Relaxed structures from a DFT study of interstitial Fe in Al7BN8 (Cm)

They can include metastable forms and reference structures, such as a clean host or a free molecule. Learned potentials proposed many of the starting structures, and made any amorphous part.

A periodic cell (Al42B6FeN48, charge +3, atomic moments summing to 1 μB), relaxed in r2SCAN with forces of up to 0.35 eV/Å left:
97
Lattice="9.7657 0 0.0055 4.8829 -9.1373 0.0027 -0.0177 0 -10.5579" pbc="T T T"
Al 4.997 -0.027 -10.551
N 12.897 -6.111 -10.541
N 7.99 -3.08 -10.469
Al 9.868 -3.073 -10.52
Al 7.366 -7.727 -9.701
Al 12.258 -7.597 -9.663
Al 2.462 -4.629 -9.682
N 5.482 -4.565 -9.656
Al 7.358 -4.627 -9.674
Al 2.462 -1.538 -9.673
N 5.492 -7.653 -9.637
N 10.38 -7.621 -9.644
N 10.354 -4.632 -9.645
N 5.468 -1.576 -9.632
Al 7.34 -1.565 -9.647
N 10.347 -1.52 -9.627
N 7.954 -7.997 -7.869
Al 9.872 -7.686 -7.888
Al 4.947 -7.632 -7.882
N 7.948 -4.88 -7.883
Al 9.839 -4.654 -7.876
Al 4.872 -4.603 -7.949
Al 4.877 -1.48 -7.9
Al 9.838 -1.549 -7.857
N 12.82 -7.462 -7.786
N 3.011 -4.721 -7.806
N 7.89 -1.581 -7.763
N 2.991 -1.488 -7.798
Al 7.468 -6.5 -7.077
N 10.598 -6.147 -7.017
B 12.215 -6.117 -6.997
N 5.611 -6.038 -6.97
Al 2.443 -3.103 -6.99
N 10.357 -3.103 -7.017
N 5.728 -2.994 -6.971
B 2.446 -0.116 -7.026
N 0.805 -0.014 -7.014
N 5.54 -0.038 -6.984
Al 12.253 -9.05 -6.947
B 7.203 -2.513 -6.836
Fe 6.854 -4.527 -6.306
N 7.81 -3.007 -5.465
N 12.727 -6.098 -5.389
N 2.961 -0.025 -5.41
Al 4.83 -6.139 -5.253
N 7.961 -6.06 -5.318
Al 9.906 -6.101 -5.278
N 3.079 -3.073 -5.259
Al 9.773 -3.049 -5.291
Al 0.105 -0.018 -5.253
Al 4.856 -0.003 -5.272
Al 4.91 -2.994 -5.194
N 7.992 -0.007 -5.232
N 5.59 -4.584 -4.456
N 5.481 -7.602 -4.36
Al 7.348 -7.631 -4.351
N 10.339 -7.637 -4.363
Al 2.438 -4.557 -4.362
Al 2.454 -1.572 -4.361
N 10.338 -1.568 -4.357
Al 12.231 -7.651 -4.337
N 10.299 -4.552 -4.35
N 5.471 -1.492 -4.333
Al 7.332 -1.434 -4.274
Al 7.46 -4.695 -4.12
Al 4.937 -7.658 -2.572
Al 9.833 -7.622 -2.57
Al 4.949 -4.577 -2.579
N 3.043 -4.485 -2.562
Al 4.928 -1.543 -2.552
Al 9.831 -1.532 -2.561
N 12.791 -7.775 -2.513
N 7.914 -7.503 -2.537
Al 9.87 -4.593 -2.528
N 3.019 -1.682 -2.536
N 7.918 -1.43 -2.486
N 7.958 -4.714 -2.399
N 5.711 -6.108 -1.765
B 7.34 -6.156 -1.681
N 10.439 -6.119 -1.715
Al 12.274 -6.125 -1.703
N 5.539 -3.07 -1.73
N 10.592 -3.057 -1.723
B 2.445 -3.043 -1.715
N 0.657 -0.018 -1.716
Al 2.492 -0.034 -1.72
N 5.705 -0.018 -1.739
B 7.328 -0.011 -1.702
Al 7.378 -3.049 -1.639
N 7.861 -6.168 -0.139
N 2.975 -3.079 -0.142
N 7.86 -0.025 -0.11
Al 5.014 -6.119 -0.004
Al 9.768 -6.132 -0.008
Al 4.868 -3.066 -0.015
N 3.143 -0.064 -0.01
Al 9.756 -0.025 0.003

A periodic cell (Al42B6FeN48, charge +1, atomic moments summing to 2.8 μB), relaxed in r2SCAN:
97
Lattice="9.7657 0 0.0055 4.8829 -9.1373 0.0027 -0.0177 0 -10.5579" pbc="T T T"
Al 4.978 -0.005 -10.551
N 12.772 -6.089 -10.53
Al 9.862 -3.037 -10.548
Al 4.839 -6.088 -10.39
N 7.737 -6.089 -10.44
N 10.323 -7.586 -9.666
N 10.322 -4.593 -9.665
Al 2.48 -1.506 -9.671
N 5.484 -1.544 -9.658
Al 7.362 -1.535 -9.668
N 10.367 -1.496 -9.656
Al 7.308 -7.722 -9.55
N 5.437 -7.649 -9.604
Al 12.201 -7.596 -9.643
Al 2.434 -4.582 -9.649
N 5.437 -4.528 -9.603
Al 7.308 -4.456 -9.55
Al 9.828 -7.63 -7.871
Al 9.829 -4.547 -7.87
Al 4.948 -1.514 -7.882
Al 9.83 -1.526 -7.88
N 7.915 -7.767 -7.777
Al 4.926 -7.613 -7.828
N 12.783 -7.482 -7.813
N 3.016 -4.696 -7.819
Al 4.925 -4.565 -7.828
N 7.916 -4.411 -7.776
N 7.915 -1.631 -7.843
N 3.033 -1.41 -7.846
N 10.587 -6.088 -7.055
N 5.552 -6.088 -7.001
Al 7.391 -6.09 -7.01
B 12.22 -6.089 -7.031
Al 2.499 -3.041 -7.007
N 5.702 -3.031 -7.021
B 7.348 -2.998 -7.019
N 10.429 -3.032 -7.027
N 0.819 -0.008 -7.024
B 2.465 -0.044 -7.022
N 5.546 -0.006 -7.031
Al 7.381 0 -7.004
N 7.878 -2.974 -5.488
N 2.995 -0.067 -5.492
N 12.791 -6.089 -5.439
N 12.929 -9.135 -5.284
Al 4.909 -6.089 -5.285
N 8.046 -6.089 -5.274
Al 9.943 -6.089 -5.295
N 3.163 -3.042 -5.289
Al 5.022 -3.027 -5.267
Al 9.783 -3.03 -5.313
Al 0.139 -0.012 -5.27
Al 4.901 -0.01 -5.316
Al 7.382 -7.687 -4.526
Al 7.383 -4.492 -4.524
N 10.468 -7.646 -4.448
Al 12.322 -7.631 -4.422
Al 2.556 -4.548 -4.427
N 10.468 -4.53 -4.448
Al 2.514 -1.577 -4.379
N 10.396 -1.55 -4.356
N 5.514 -1.489 -4.359
Al 7.397 -1.463 -4.376
N 5.514 -7.587 -4.348
N 5.514 -4.589 -4.348
N 8.127 -7.942 -2.814
N 8.127 -4.237 -2.812
Al 10.016 -7.749 -2.678
Fe 8.114 -6.09 -2.664
Al 10.017 -4.429 -2.677
Al 4.939 -7.629 -2.572
Al 4.938 -4.548 -2.573
Al 4.968 -1.558 -2.588
Al 9.85 -1.483 -2.586
N 12.79 -7.7 -2.539
N 3.025 -4.479 -2.545
N 3.062 -1.735 -2.522
N 7.944 -1.307 -2.518
N 10.299 -6.09 -1.792
N 5.566 -9.114 -1.717
Al 12.213 -6.089 -1.719
N 5.566 -3.064 -1.717
B 2.482 -3.02 -1.716
N 10.64 -2.988 -1.719
Al 7.404 -2.935 -1.733
Al 2.521 -0.106 -1.737
N 5.758 -0.051 -1.722
B 7.365 -0.018 -1.715
N 5.594 -6.088 -1.558
B 7.005 -6.089 -1.139
N 12.757 -9.124 -0.127
N 2.991 -3.055 -0.133
Al 4.881 -9.134 -0.002
N 8 -9.129 0.005
Al 9.714 -6.089 -0.01
Al 4.881 -3.043 -0.002
N 8.001 -3.049 0.005

A periodic cell (Al42B6FeN48, charge +4, net moment 2 μB), relaxed in HSE06 with forces of up to 0.12 eV/Å left:
97
Lattice="9.7657 0 0.0055 4.8829 -9.1373 0.0027 -0.0177 0 -10.5579" pbc="T T T"
Al 4.977 -6.135 -10.549
N 12.866 -6.124 -10.548
N 3.073 -0.007 -10.539
Al 9.696 -0.018 -10.547
N 8.086 -3.021 -10.409
Al 2.609 -1.612 -9.842
Al 7.186 -1.485 -9.786
Al 2.495 -4.643 -9.679
Al 7.299 -4.597 -9.697
N 5.367 -1.568 -9.685
N 5.466 -7.681 -9.62
Al 7.336 -7.661 -9.629
N 10.323 -7.584 -9.625
Al 12.215 -7.59 -9.649
N 5.444 -4.563 -9.643
N 10.331 -4.549 -9.609
N 10.297 -1.579 -9.549
Fe 8.996 -2.784 -8.567
N 2.975 -1.803 -8.031
Al 4.917 -7.558 -7.866
Al 4.91 -4.614 -7.871
N 8.003 -4.37 -7.857
Al 4.865 -1.596 -7.889
Al 9.837 -7.696 -7.846
N 12.789 -7.55 -7.799
N 2.982 -4.862 -7.816
Al 10.003 -4.775 -7.799
N 7.758 -1.764 -7.848
Al 1.167 -1.348 -7.792
N 7.924 -7.671 -7.718
N 10.333 -3.018 -7.109
N 10.62 -6.23 -6.958
B 12.246 -6.206 -6.971
N 5.56 -6.065 -7.001
Al 2.547 -3.28 -7.001
N 5.649 -3.092 -7.007
N 5.511 -0.1 -7.029
Al 7.36 -0.009 -6.976
N 5.823 -8.933 -6.904
Al 7.386 -5.996 -6.947
B 7.198 -3.047 -6.891
B 7.281 -8.596 -6.69
N 7.876 -9.028 -5.383
N 12.755 -6.122 -5.418
N 7.804 -3.035 -5.429
Al 9.78 -9.132 -5.271
Al 4.882 -6.089 -5.266
N 3.086 -3.05 -5.297
Al 9.703 -3.025 -5.305
N 7.99 -0.021 -5.272
Al 4.964 -9.104 -5.215
Al 9.878 -6.125 -5.224
N 8.003 -6.049 -5.236
Al 4.97 -3.056 -5.235
Al 12.257 -7.654 -4.358
Al 2.482 -4.561 -4.39
N 5.481 -4.59 -4.355
N 10.359 -4.531 -4.43
Al 2.48 -1.541 -4.398
N 5.456 -1.503 -4.364
Al 7.329 -1.487 -4.354
N 10.366 -1.538 -4.418
N 5.481 -7.579 -4.323
N 10.379 -7.65 -4.34
Al 7.356 -7.506 -4.283
Al 7.347 -4.578 -4.334
Al 4.933 -7.639 -2.551
Al 9.837 -7.607 -2.568
Al 4.961 -4.577 -2.582
Al 9.825 -4.607 -2.645
N 3.038 -4.458 -2.572
N 3.031 -1.662 -2.557
Al 4.949 -1.54 -2.581
Al 9.823 -1.501 -2.635
N 12.783 -7.771 -2.516
N 7.913 -7.468 -2.481
N 7.918 -4.693 -2.489
N 7.909 -1.401 -2.516
N 10.604 -3.057 -1.875
B 2.477 -3.095 -1.849
B 12.197 -9.116 -1.745
N 5.704 -6.106 -1.726
B 7.318 -6.117 -1.709
N 10.417 -6.075 -1.715
Al 12.258 -6.103 -1.722
N 5.571 -3.056 -1.712
Al 7.405 -3.043 -1.712
N 0.639 -0.037 -1.697
Al 2.478 -0.004 -1.728
N 5.695 -0.004 -1.74
N 2.931 -3.136 -0.259
Al 10.062 -3.085 -0.166
N 12.709 -9.133 -0.131
N 7.841 -6.11 -0.109
Al 4.843 -3.101 -0.052
Al 9.849 -9.112 -0.009
Al 9.728 -6.102 -0.017

A periodic cell (Al42B6FeN48, charge +3, net moment 1 μB), relaxed in HSE06 with forces of up to 0.17 eV/Å left:
97
Lattice="9.7657 0 0.0055 4.8829 -9.1373 0.0027 -0.0177 0 -10.5579" pbc="T T T"
Al 4.972 -6.123 -10.545
N 12.858 -6.117 -10.543
N 3.085 -0.001 -10.544
Al 9.705 -0.016 -10.543
N 8.072 -3.024 -10.435
Al 2.583 -1.603 -9.845
Al 2.491 -4.63 -9.67
Al 7.304 -4.59 -9.686
N 5.378 -1.564 -9.684
Al 7.217 -1.499 -9.711
N 5.465 -7.668 -9.622
Al 7.338 -7.659 -9.63
N 10.324 -7.575 -9.623
Al 12.217 -7.593 -9.644
N 5.446 -4.557 -9.642
N 10.32 -4.521 -9.597
N 10.348 -1.55 -9.593
Fe 9.061 -2.874 -8.63
N 2.963 -1.802 -8.033
Al 4.911 -7.563 -7.866
Al 4.914 -4.61 -7.866
Al 4.857 -1.597 -7.893
Al 9.837 -7.698 -7.841
N 12.783 -7.563 -7.793
N 2.99 -4.866 -7.813
Al 9.972 -4.771 -7.777
N 7.988 -4.4 -7.849
N 7.769 -1.779 -7.847
Al 1.123 -1.371 -7.806
N 7.919 -7.677 -7.72
N 10.364 -3.042 -7.087
N 10.618 -6.229 -6.956
B 12.244 -6.212 -6.975
N 5.553 -6.072 -6.999
Al 7.382 -5.988 -6.954
Al 2.536 -3.281 -6.998
N 5.64 -3.088 -7.006
N 5.501 -0.1 -7.026
Al 7.366 -0.071 -7.002
N 5.817 -8.944 -6.911
B 7.21 -2.998 -6.925
B 7.276 -8.61 -6.701
N 7.872 -9.03 -5.385
N 12.751 -6.124 -5.413
N 7.806 -3.031 -5.424
Al 9.779 -9.132 -5.276
Al 4.878 -6.09 -5.268
N 3.091 -3.052 -5.29
Al 9.704 -3.024 -5.316
N 7.984 -0.022 -5.277
Al 4.958 -9.108 -5.222
N 8.001 -6.052 -5.237
Al 9.876 -6.125 -5.222
Al 4.974 -3.056 -5.241
Al 12.254 -7.66 -4.362
Al 2.479 -4.56 -4.391
N 5.481 -4.592 -4.355
N 10.356 -4.533 -4.423
Al 2.478 -1.543 -4.401
N 5.456 -1.502 -4.363
Al 7.333 -1.49 -4.355
N 10.366 -1.537 -4.417
N 10.376 -7.65 -4.336
N 5.478 -7.581 -4.326
Al 7.354 -7.508 -4.288
Al 7.349 -4.572 -4.341
Al 4.932 -7.636 -2.554
Al 9.838 -7.604 -2.562
Al 4.962 -4.572 -2.583
Al 9.821 -4.602 -2.64
N 3.038 -4.459 -2.571
N 3.032 -1.657 -2.559
Al 4.951 -1.537 -2.58
Al 9.825 -1.496 -2.636
N 12.783 -7.768 -2.512
N 7.913 -7.465 -2.485
N 7.914 -4.69 -2.492
N 7.912 -1.399 -2.516
N 10.607 -3.055 -1.874
B 2.478 -3.093 -1.841
B 12.201 -9.124 -1.732
N 5.7 -6.103 -1.725
B 7.319 -6.109 -1.708
N 10.415 -6.071 -1.708
Al 12.256 -6.101 -1.719
N 5.567 -3.054 -1.717
Al 7.403 -3.038 -1.693
N 0.64 -0.028 -1.702
Al 2.481 0.001 -1.728
N 5.697 0 -1.738
N 2.943 -3.132 -0.261
Al 10.046 -3.051 -0.168
N 7.841 -6.106 -0.111
N 7.828 -0.004 -0.123
Al 9.861 -9.116 -0.002
Al 9.728 -6.085 -0.006
Al 4.85 -3.089 -0.047

A periodic cell (Al42B6FeN48, charge +2, net moment 4 μB), relaxed in HSE06:
97
Lattice="9.7657 0 0.0055 4.8829 -9.1373 0.0027 -0.0177 0 -10.5579" pbc="T T T"
N 8.051 -9.122 -10.546
Al 9.911 -9.107 -10.523
Al 5.028 -6.096 -10.526
N 12.934 -6.081 -10.543
Al 4.905 -3.033 -10.533
N 8.034 -3.032 -10.464
Al 9.939 -3.033 -10.548
Al 2.554 -4.574 -9.704
Al 7.384 -4.636 -9.744
N 10.465 -4.594 -9.712
Al 2.554 -1.491 -9.703
N 10.464 -1.472 -9.713
Al 7.383 -1.43 -9.743
Al 7.397 -7.663 -9.634
N 5.511 -7.634 -9.611
N 10.394 -7.567 -9.609
Al 12.279 -7.541 -9.63
N 5.51 -4.533 -9.594
N 5.51 -1.532 -9.594
N 8.14 -4.855 -8.034
N 8.141 -1.212 -8.034
Al 10.065 -4.737 -7.948
Al 10.066 -1.327 -7.948
N 7.943 -7.815 -7.768
Al 4.966 -7.556 -7.842
Al 9.849 -7.647 -7.839
N 12.825 -7.39 -7.764
N 2.991 -4.655 -7.803
Al 4.893 -4.606 -7.848
Al 4.894 -1.459 -7.849
N 2.992 -1.412 -7.802
Fe 8.246 -3.033 -7.683
N 10.29 -3.033 -7.06
B 7.364 -9.084 -6.961
N 5.767 -9.048 -6.965
Al 12.288 -9.017 -6.983
Al 7.405 -6.188 -6.985
N 10.649 -6.153 -6.963
B 12.245 -6.121 -6.956
N 5.566 -6.048 -6.971
Al 2.45 -3.034 -6.993
N 5.565 -0.017 -6.971
N 5.524 -3.032 -6.836
B 6.817 -3.032 -6.336
N 7.872 -9.136 -5.391
N 12.755 -6.069 -5.388
Al 9.762 -9.127 -5.252
Al 4.879 -6.076 -5.255
N 7.764 -3.033 -5.292
Al 9.785 -3.033 -5.251
Al 4.994 -9.103 -5.244
N 12.882 -9.126 -5.245
N 7.999 -6.078 -5.247
Al 9.877 -6.099 -5.242
N 2.986 -3.032 -5.235
Al 4.801 -3.033 -5.055
N 5.501 -7.569 -4.351
Al 7.38 -7.589 -4.356
Al 12.263 -7.615 -4.353
N 10.33 -4.538 -4.36
N 10.33 -1.527 -4.361
N 10.384 -7.633 -4.348
Al 2.445 -4.553 -4.339
N 5.463 -4.578 -4.307
Al 2.445 -1.513 -4.338
N 5.464 -1.488 -4.307
Al 7.333 -4.68 -4.249
Al 7.334 -1.386 -4.248
Al 4.962 -7.605 -2.576
Al 9.845 -7.597 -2.574
Al 9.844 -4.572 -2.559
Al 9.846 -1.492 -2.56
N 12.81 -7.728 -2.527
N 7.929 -7.477 -2.53
N 7.931 -4.694 -2.472
Al 4.949 -4.554 -2.518
N 3.035 -4.419 -2.518
N 3.034 -1.649 -2.517
Al 4.949 -1.511 -2.518
N 7.933 -1.374 -2.472
N 10.606 -3.032 -1.751
N 5.564 -9.112 -1.73
Al 7.399 -9.119 -1.703
N 10.611 -9.113 -1.716
B 12.242 -9.078 -1.709
N 5.728 -6.087 -1.72
B 7.359 -6.128 -1.712
N 10.447 -6.089 -1.728
Al 12.283 -6.085 -1.699
B 2.474 -3.034 -1.738
N 5.571 -3.032 -1.686
Al 7.408 -3.034 -1.671
N 12.769 -9.065 -0.18
N 7.886 -6.139 -0.184
N 3.039 -3.033 -0.155
Al 4.91 -9.106 -0.021
Al 9.792 -6.096 -0.019

A periodic cell (Al42B6FeN48, charge +1, net moment 3 μB), relaxed in HSE06 with forces of up to 0.11 eV/Å left:
97
Lattice="9.7657 0 0.0055 4.8829 -9.1373 0.0027 -0.0177 0 -10.5579" pbc="T T T"
Al 4.981 -6.082 -10.551
N 7.887 -9.135 -10.533
Al 9.863 -3.051 -10.549
Al 9.72 -9.134 -10.386
N 12.617 -9.135 -10.446
N 5.438 -7.639 -9.666
Al 2.479 -4.581 -9.673
Al 7.363 -4.551 -9.67
N 10.366 -4.59 -9.655
N 5.483 -4.541 -9.658
N 10.322 -1.494 -9.665
Al 7.317 -7.628 -9.645
N 10.318 -7.573 -9.599
N 5.435 -1.558 -9.603
Al 2.435 -1.504 -9.647
Al 12.19 -7.5 -9.546
Al 7.307 -1.632 -9.548
Al 4.947 -7.593 -7.871
Al 4.947 -4.573 -7.883
Al 9.831 -4.56 -7.88
Al 9.83 -1.539 -7.87
N 7.896 -7.748 -7.812
Al 9.807 -7.611 -7.823
N 12.797 -7.452 -7.769
N 3.03 -4.682 -7.845
N 7.914 -4.45 -7.842
N 7.914 -1.681 -7.773
Al 4.926 -1.521 -7.826
N 3.015 -1.384 -7.815
N 5.708 -9.134 -7.055
B 7.338 -9.135 -7.033
N 10.436 -9.134 -6.997
Al 12.275 -9.135 -7.002
N 5.548 -6.078 -7.03
Al 7.382 -6.086 -7.004
N 10.59 -6.077 -7.019
B 12.231 -6.042 -7.02
N 5.707 -3.055 -7.022
B 7.349 -3.091 -7.023
N 10.43 -3.053 -7.029
Al 2.499 -3.046 -7.007
N 12.758 -6.014 -5.495
N 7.876 -3.119 -5.498
N 7.907 -9.135 -5.448
Al 5.061 -9.135 -5.296
Al 9.793 -9.134 -5.282
N 12.923 -9.135 -5.26
Al 4.899 -6.075 -5.317
N 8.047 -6.089 -5.287
Al 9.907 -6.072 -5.266
Al 5.024 -3.06 -5.269
Al 9.782 -3.057 -5.315
N 3.165 -3.043 -5.29
N 5.586 -7.575 -4.452
Al 12.266 -7.524 -4.527
Al 7.383 -1.609 -4.53
Al 7.44 -7.593 -4.425
N 5.513 -4.597 -4.358
Al 7.397 -4.626 -4.375
Al 2.515 -4.506 -4.378
N 10.396 -4.534 -4.355
N 10.469 -1.556 -4.449
Al 2.557 -1.539 -4.428
N 10.396 -7.634 -4.344
N 5.513 -1.497 -4.346
N 13.011 -7.279 -2.814
N 8.128 -1.854 -2.819
Fe 12.995 -9.136 -2.666
Al 5.136 -7.469 -2.68
Al 10.018 -1.664 -2.679
Al 9.82 -7.591 -2.568
Al 9.851 -4.603 -2.583
Al 4.968 -4.529 -2.586
Al 4.937 -1.541 -2.571
N 7.905 -7.519 -2.538
N 7.944 -4.787 -2.515
N 3.06 -4.346 -2.517
N 3.021 -1.613 -2.54
N 5.412 -9.136 -1.797
Al 7.327 -9.134 -1.721
B 7.367 -6.068 -1.714
N 10.45 -6.109 -1.714
N 5.765 -6.033 -1.721
Al 12.288 -5.98 -1.732
Al 7.405 -3.152 -1.736
B 2.485 -3.062 -1.718
N 10.647 -3.098 -1.719
N 5.567 -3.023 -1.717
N 10.478 -9.133 -1.551
B 11.883 -9.134 -1.135
N 7.872 -6.101 -0.136
N 2.989 -3.031 -0.138
Al 14.599 -9.135 -0.008
Al 9.762 -6.089 -0.001
N 12.884 -6.095 0.008
Al 4.879 -3.043 -0.003
N 8.001 -3.037 0.005

A periodic cell (Al42B6FeN48, net moment 2 μB), relaxed in HSE06 with forces of up to 0.20 eV/Å left:
97
Lattice="9.7657 0 0.0055 4.8829 -9.1373 0.0027 -0.0177 0 -10.5579" pbc="T T T"
N 12.792 -6.1 -10.507
Al 9.907 -3.044 -10.546
Al 5.025 -0.02 -10.549
Al 4.868 -6.1 -10.43
Al 9.884 -6.101 -10.445
N 8.052 -6.1 -10.313
N 5.51 -7.633 -9.653
N 5.51 -4.567 -9.652
N 5.53 -1.568 -9.662
Al 7.412 -1.559 -9.67
Al 2.529 -1.504 -9.673
N 10.413 -1.496 -9.66
Al 7.415 -7.665 -9.604
N 10.436 -7.655 -9.62
Al 12.281 -7.634 -9.628
Al 2.515 -4.567 -9.633
Al 7.415 -4.535 -9.604
N 10.436 -4.546 -9.62
Al 9.869 -7.654 -7.859
Al 4.999 -7.618 -7.857
Al 4.999 -4.582 -7.857
Al 9.869 -4.547 -7.858
Al 4.994 -1.525 -7.887
Al 9.877 -1.539 -7.884
N 7.951 -7.795 -7.771
N 12.851 -7.493 -7.801
N 3.084 -4.707 -7.807
N 7.951 -4.405 -7.771
N 7.963 -1.649 -7.837
N 3.08 -1.414 -7.84
N 10.63 -6.101 -7.052
N 5.598 -6.1 -7.011
Al 7.437 -6.1 -6.999
B 12.271 -6.101 -7.029
Al 2.545 -3.044 -7.007
N 5.75 -3.048 -7.041
B 7.39 -3.042 -7.015
N 10.473 -3.036 -7.01
N 0.867 -0.015 -7.044
B 2.507 -0.021 -7.018
N 5.591 -0.027 -7.013
Al 7.429 -0.019 -7.005
N 7.888 -3.017 -5.468
N 3.005 -0.047 -5.471
N 12.819 -6.1 -5.446
Al 4.944 -6.101 -5.295
N 8.048 -6.1 -5.258
Al 9.931 -6.101 -5.296
N 3.199 -3.046 -5.288
Al 5.072 -3.037 -5.292
Al 9.787 -3.047 -5.308
Al 0.189 -0.027 -5.295
Al 4.905 -0.017 -5.311
N 8.082 -0.018 -5.285
Al 12.307 -7.651 -4.456
N 10.47 -7.649 -4.458
N 10.47 -4.552 -4.458
Al 2.541 -4.55 -4.461
N 5.53 -7.61 -4.361
Al 7.436 -7.648 -4.418
N 5.53 -4.591 -4.361
Al 7.435 -4.553 -4.418
Al 2.54 -1.574 -4.382
N 10.418 -1.566 -4.362
N 5.536 -1.497 -4.365
Al 7.423 -1.489 -4.379
N 8.2 -7.908 -2.766
N 8.2 -4.294 -2.765
Al 4.806 -7.758 -2.667
Al 10.034 -7.731 -2.669
Al 10.035 -4.47 -2.669
Al 4.804 -4.442 -2.667
N 12.712 -7.767 -2.563
N 2.945 -4.436 -2.57
Al 4.988 -1.543 -2.59
Al 9.87 -1.521 -2.587
N 3.077 -1.732 -2.525
N 7.959 -1.332 -2.522
N 5.13 -6.099 -1.766
B 6.468 -6.1 -1.842
Fe 8.152 -6.102 -1.829
N 5.584 -9.122 -1.749
N 10.361 -6.101 -1.739
Al 12.262 -6.1 -1.714
N 5.584 -3.078 -1.749
B 2.481 -3.019 -1.737
Al 7.44 -2.991 -1.743
N 10.667 -2.997 -1.715
Al 2.557 -0.072 -1.746
N 5.785 -0.066 -1.719
B 7.365 -0.043 -1.736
N 3.047 -3.056 -0.146
N 7.93 -0.007 -0.142
Al 4.937 -3.06 -0.02
N 8.047 -3.058 0.001
Al 0.054 -0.003 -0.023
N 3.165 -0.006 -0.002

A periodic cell (Al42B6FeN48, charge -1, net moment 1 μB), relaxed in HSE06 with forces of up to 0.28 eV/Å left:
97
Lattice="9.7657 0 0.0055 4.8829 -9.1373 0.0027 -0.0177 0 -10.5579" pbc="T T T"
N 8.027 -3.05 -10.551
Al 5.021 -0.017 -10.551
Al 4.888 -6.107 -10.454
Al 9.835 -6.106 -10.477
N 12.801 -6.105 -10.504
Al 9.903 -3.055 -10.547
N 3.145 -0.024 -10.547
N 8.032 -6.116 -10.27
N 5.505 -7.644 -9.652
N 5.507 -4.568 -9.657
N 5.532 -1.564 -9.659
Al 7.412 -1.555 -9.664
Al 2.529 -1.518 -9.665
N 10.414 -1.508 -9.654
Al 7.411 -7.675 -9.606
N 10.433 -7.65 -9.628
Al 12.277 -7.629 -9.628
Al 2.511 -4.581 -9.636
N 10.431 -4.559 -9.627
Al 7.413 -4.545 -9.618
Al 9.861 -7.653 -7.867
Al 4.996 -7.623 -7.861
Al 4.998 -4.585 -7.865
Al 9.861 -4.555 -7.867
Al 4.991 -1.525 -7.884
Al 9.873 -1.543 -7.881
N 7.944 -7.81 -7.764
N 12.848 -7.494 -7.796
N 3.082 -4.709 -7.803
N 7.945 -4.4 -7.773
N 7.96 -1.644 -7.831
N 3.079 -1.425 -7.834
N 10.627 -6.104 -7.051
N 5.595 -6.103 -7.016
Al 7.437 -6.103 -7.009
B 12.268 -6.105 -7.025
Al 2.537 -3.048 -7.004
N 5.741 -3.049 -7.04
B 7.385 -3.048 -7.011
N 10.463 -3.043 -7.009
N 0.857 -0.019 -7.037
B 2.502 -0.019 -7.007
N 5.581 -0.024 -7.008
Al 7.42 -0.018 -6.999
N 7.876 -3.023 -5.472
N 2.994 -0.043 -5.467
N 12.825 -6.106 -5.444
Al 4.949 -6.105 -5.296
N 8.053 -6.103 -5.273
Al 9.934 -6.102 -5.29
Al 9.776 -3.06 -5.299
N 3.198 -3.037 -5.289
Al 5.07 -3.032 -5.286
Al 0.186 -0.03 -5.284
Al 4.894 -0.005 -5.298
N 8.077 -0.026 -5.282
N 10.479 -7.645 -4.451
N 10.497 -4.555 -4.471
Al 2.56 -4.549 -4.459
Al 12.314 -7.657 -4.439
N 5.528 -7.612 -4.364
Al 7.437 -7.628 -4.382
N 5.522 -4.588 -4.368
Al 7.433 -4.574 -4.395
Al 2.539 -1.568 -4.369
N 10.414 -1.575 -4.358
N 5.535 -1.491 -4.364
Al 7.423 -1.499 -4.367
N 8.218 -7.979 -2.778
N 8.276 -4.196 -2.816
Al 4.829 -7.748 -2.654
Al 10.01 -7.714 -2.657
Al 4.82 -4.454 -2.657
Al 10.079 -4.461 -2.675
N 12.73 -7.769 -2.558
N 2.957 -4.434 -2.57
Al 4.985 -1.532 -2.587
Al 9.859 -1.529 -2.582
N 3.08 -1.741 -2.514
N 7.951 -1.323 -2.509
B 6.473 -6.043 -1.926
Fe 8.142 -6 -1.947
N 5.112 -6.106 -1.765
N 5.582 -9.133 -1.74
N 10.377 -6.088 -1.747
Al 12.271 -6.103 -1.715
N 5.585 -3.07 -1.746
B 2.489 -3.019 -1.736
Al 7.444 -3.002 -1.742
N 10.682 -2.99 -1.704
Al 2.557 -0.075 -1.735
N 5.787 -0.056 -1.714
B 7.365 -0.032 -1.741
N 3.05 -3.066 -0.138
N 7.929 -0.005 -0.133
Al 4.939 -3.059 -0.018
Al 0.051 -0.013 -0.018
